Simulation summary

vdW-DF-cx run on Mn3Fe (P63/mmc) finished: D(E) averaged from about 0.2 eV below to about 0.2 eV above EF = 1.254 states/eV per atom
DFT-r2SCAN run on lithium arsenate (P-43n, #218) finished: density = 3.249 g/cm^3, mean nearest-neighbour (NN) spacing = 1.831 Å, unit-cell parameter a = 5.466 Å, average nearest-neighbor distance at the 4-coordinate Li site = 2.043 Å [expt.: Li3AsO4 (orthorhombic, Pnma): density = 3.07 g/cm³]
DFT-r2SCAN run on Al2 Ga5 P3 Sb4 (R3m, #160), under biaxial strain of +3% in the (0001) plane finished: unit-cell parameter a = 4.267 Å, lattice parameter c = 70.14 Å, density = 4.427 g/cm^3, mean nearest-neighbour (NN) spacing = 2.506 Å, minimum first-shell distance around Sb = 2.627 Å, longest Sb bond length in the first coordination shell = 2.657 Å
r2SCAN+rVV10 run on silicon monoselenide (Fm-3m, #225) finished: energy relative to the Cmc21 phase = 457.0 meV per atom
PBE+U run on O14 Sr5 V5 (P-3m1, #164) finished: magnetic moment per atom = 0.21 μB per atom
DFT-r2SCAN run on As1 Mn1 Ni2 (P4/mmm, #123), under biaxial strain of -1.6% in the (001) plane finished: magnetic moment per atom = 0.06 μB per atom
PET-OMat-S (machine-learned potential) run on Hg6 Mg1 Se5 Te2 (R3m, #160) finished: wavenumber of the lowest-lying optical phonon at the Brillouin zone centre (negative if imaginary) = 14.25 cm^-1
DFT-r2SCAN run on InGa6P3Sb4 (R3m) finished: ΔEf = -0.23 eV/atom
DFT-PBEsol run on LuFeSi (Pnma), on the lattice of ScFeSi finished: D(E) averaged from about 0.4 eV below to about 0.4 eV above EF = 0.897 states/eV per atom
DFT (LDA) run on Mg2 O7 Ru2 (Fd-3m, #227) finished: theoretical band gap Eg = 0.00 eV
PET-OMat-S (machine-learned potential) run on ordered SnS0.2Te0.8 (R-3m, #166), at p = 8 GPa finished: average volume per atom = 27.0 Å³/atom
DFT-PBEsol run on Al1 Ir4 Mn2 Tl1 (P4/mmm, #123) (remark: not the ground state) finished: K0 = 224 GPa
DD-r2SCANH run on C6H4S4 (P-1, #2), at p = 1 GPa finished: theoretical band gap Eg = 3.29 eV
PET-OMAD-S (machine-learned potential) run on Ga1 Ir1 Sr1 Ti1 (F-43m, #216) finished: polycrystalline longitudinal elastic wave velocity vl = 3.755 km/s, polycrystalline shear wave velocity = 1.280 km/s, Debye temperature ΘD from the average sound velocity = 166.8 K
PET-OMat-S (machine-learned potential) run on Cs1 S8 Y5 (C2/m, #12), under biaxial strain of -1.2% in the (001) plane finished: average volume per atom = 27.3 Å³/atom
r2SCAN+rVV10 run on TlSe-type In0.5Ga0.5Se, (001) plane strained biaxially by +3.6%, remaining dimensions unchanged (remark: doubtful: the gap is so narrow that the bands may be crossed or inverted) finished: theoretical Eg (direct) = 0.246 eV
DFT-PBEsol run on Ta1 W1 (Cmm2, #35) finished: average volume per atom = 16.5 Å³/atom
DFT-PBEsol run on Co1 Ni1 Sn8 (C222, #21) finished: D(E) averaged from about 0.2 eV below to about 0.2 eV above EF = 0.447 states/eV per atom
r2SCAN+rVV10 run on molybdite (molybdenum trioxide), under biaxial strain of +0.8% in the (010) plane finished: ΔE vs. the undeformed cell = 0.306 meV per atom, half-trace of the in-plane stress tensor (compression negative) = 0.892 GPa
DFT (LDA) run on Co3 Cu6 Ni2 Rh1 (I4/mmm, #139) (remark: doubtful: it includes the strain energy of another functional's geometry) finished: ΔEf = 0.17 eV/atom
r2SCAN+rVV10 run on Al4 Ga4 S1 Se7 (P3m1, #156), at p = 4.5 GPa finished: theoretical Eg (direct) = 1.688 eV
BLYP run on In1 Sc3 Te6 (R3m, #160) (remark: doubtful: it includes the strain energy of another functional's geometry) finished: ΔEf = -0.98 eV/atom
revTPSS run on Al2 Ba1 O6 Sn1 (P4/mmm, #123) finished: average volume per atom = 10.7 Å³/atom
DFT-PBEsol run on Co4 Ga3 Ge1 (R3, #146) finished: magnetic moment per atom = 0.24 μB per atom
DFT-r2SCAN run on O49 Zr27 (P3m1, #156) finished: average volume per atom = 11.6 Å³/atom
DFT-r2SCAN run on discandium carbide (P-3m1, #164), at p = 4 GPa finished: dilatation ΔV/V = -4.540 %
r2SCAN+SOC run on ScZr4TiPb4 (P4/m) finished: ΔEf = -0.29 eV/atom
DFT-PBEsol run on Mo1 Se4 Sn1 (I41md, #109) finished: average volume per atom = 24.8 Å³/atom
DFT-PBEsol run on Cs1 La1 S2 (R-3m, #166), under biaxial strain of +1.6% in the (11-20) plane finished: total (electronic + ionic) dielectric constant = 13.9
sX-LDA run on Ba1 O12 Sc2 Te4 (P-1, #2), uniaxially strained by -3.6% along [100], zero transverse strain finished: theoretical Eg (direct) = 4.557 eV, median energy of optical transitions = 8.559 eV
HSEsol run on Co2 Ir1 Sc1 (P4/mmm, #123), keeping the ScIrRh2 lattice finished: D(E) averaged from about 0.2 eV below to about 0.2 eV above EF = 0.387 states/eV per atom, electron spin polarization in an energy window around EF = -54.27 %, largest local spin magnetic moment μ_spin = 1.993 μ_B
DFT-r2SCAN run on C4 Fe8 Ga1 (I4/m, #87), keeping the Fe8GaN4 lattice finished: D(E) averaged from about 0.4 eV below to about 0.4 eV above EF = 0.689 states/eV per atom, electron spin polarization in an energy window around EF = -63.84 %, largest local spin magnetic moment μ_spin = 1.907 μ_B